Calculated properties

Calculations on a Fe_{Ir} center in A15 Nb3Ir (substituted fraction x = 1/8) with hybrid DFT (HSE06) yield a mean density of states in a window of roughly ±0.4 eV centred on EF of 0.455 states/eV per atom.